Ca2MgO3 (Immm), (001) facet, 9.8 Å film
functional: HSEsol
computed Eg: 3.22 eV

BaTlSb (P63mc), (10-10) surface, 12.6 Å film
functional: HISS
computed Eg: 0.66 eV